Calculated properties

monoclinic KAuCdSe2 in P2/c; PET-MAD-S 1.6 (machine-learned potential) (remark: without LO-TO splitting); highest Γ-point phonon frequency 231 cm⁻¹